* rhombohedral Al4CuPt [R-3m, No. 166], (11-20) slab, 8.2 Å slab: DFT (PBEsol) average DOS within approximately ±0.2 eV of the Fermi level 0.416 states/eV per atom